Simulation summary

cubic NCl (No. 225)
functional: RPA@r2SCAN
remark: doubtful: it includes the strain energy of another functional's geometry
relative total energy (P-1 phase taken as zero): 2713 meV atom⁻¹